Computed values

| crystal | space group | system | experiment | functional | remark | result |
|---|---|---|---|---|---|---|
| Co2NiSi3P6 | C2 | - | - | MACE-MPA-0 (machine-learned potential) | - | lowest optical-branch frequency at the BZ center (negative for an imaginary mode) 48.23 cm^-1 |
| Hf2RuCu | Fm-3m, #225 | - | - | PET-OMat-S (machine-learned potential) | - | heat of formation -0.41 eV atom⁻¹ |
| Li2BaGeSe2S2 | Fmm2, #42 | - | - | r2SCAN+SOC | - | computed band-gap energy 2.18 eV |
| Rb2AuF | R-3m, #166 | - | - | TPSS | - | CBM effective mass 0.48 m_e |
| SrRhCl6 | R-3m, #166 | - | - | AM05+SOC | - | density of electronic states g(E) within roughly 0.2 eV on either side of the Fermi level 0.764 states/eV per atom; largest local spin magnetic moment μ_spin 0.536 μ_B; largest orbital moment magnitude on any atom 0.191 μ_B |
| Cd2Sn2SeTe3 | R3m, #160 | - | - | rev-vdW-DF2 | - | density of electronic states g(E) within roughly 0.2 eV on either side of the Fermi level 0.142 states/eV per atom |
| CaIrNiSi2 | I-4m2, #119 | - | - | vdW-DF3-opt2 | - | density of electronic states g(E) within roughly 0.2 eV on either side of the Fermi level 0.559 states/eV per atom |
| CmPd2 | Fd-3m, #227 | - | - | optPBE-vdW | not the ground state | density of electronic states g(E) within roughly 0.2 eV on either side of the Fermi level 0.431 states/eV per atom; spin polarisation of the electronic states near the Fermi level 4.73 %; largest local spin magnetic moment μ_spin 6.734 μ_B |
| HfFe5 | F-43m | +3.6% uniaxial strain along [110], other dimensions held | - | OFR2 | - | net spin moment 1.90 μ_B/atom |
| BaLa2ZrO6 | R3 | - | - | mBEEF | doubtful | CBM effective mass 2.82 m_e |
| Ga3AlN4 | R3m, #160 | - | - | DFT-PBEsol | - | cell volume per atom 11.2 Å^3/atom |
| HfZr2S6 | P-31m, #162 | - | - | SCAN+rVV10 | - | heat of formation -1.84 eV atom⁻¹ |
| HfMoGa | P4/nmm | - | - | hybrid DFT (HSE06) | - | density of electronic states g(E) within roughly 0.4 eV on either side of the Fermi level 0.330 states/eV per atom |
| CsMg4PAs2 | P4/mmm | +1% biaxial strain in the (100) plane | - | DFT-PBEsol | - | E(ε) − E(0) 1.084 meV atom⁻¹; direction-averaged in-plane stress σip (positive for tension) 0.665 GPa |
| In2AlGaS4 | Cm | -0.5% biaxial strain in the (010) plane | - | DFT-PBEsol | - | E(ε) − E(0) 0.294 meV atom⁻¹; direction-averaged in-plane stress σip (positive for tension) -0.414 GPa |
| delafossite YCuO2 | R-3m, #166 | - | - | DFT (r2SCAN) | - | isotropic average of the lattice thermal conductivity tensor at 300 K 22.12 W m-1 K-1; lattice thermal conductivity perpendicular to the c axis at 300 K 19.95 W m-1 K-1; lattice thermal conductivity κL along c at 300 K 26.44 W m-1 K-1; average lattice thermal conductivity of the isotopically pure crystal at 300 K 22.50 W m-1 K-1 |
| Y2ZrP3 | I4/mmm | +1% biaxial strain in the (001) plane | - | DFT (r2SCAN) | without LO-TO splitting | maximum zone-center phonon frequency (no LO-TO splitting) 338 cm^-1 |
| KNbO3 | Amm2 | -1.6% biaxial strain in the (010) plane | - | DFT (r2SCAN) | - | maximum first-shell O–neighbour separation r_max 1.965 Å; ε⊥ (normal to the (010) plane) 0.990 % |
| BN | F-43m | +2% uniaxial strain along [001], other dimensions held | unstrained BN (zincblende, F-43m): band gap 6.4 eV (300 K) | r2SCAN+D3(BJ) | - | computed band-gap energy 4.80 eV |
| ZrNH | F-43m, #216 | - | - | DFT (r2SCAN) | - | cell volume per atom 10.5 Å^3/atom |
| Zn2Ge | Fm-3m | - | - | DFT-PBEsol | - | cell volume per atom 17.5 Å^3/atom |
| Mg3AuZn2 | P4/mmm, #123 | - | - | DFT-PBEsol | - | bulk modulus 64 GPa |
| Cs3TaTe2Po2 | Fmm2, #42 | - | - | revM06 | - | computed band-gap energy 3.51 eV |
| B2NP | P-4m2, #115 | - | - | GW (G₀W₀@r2SCAN) | - | computed lowest direct bandgap 2.419 eV |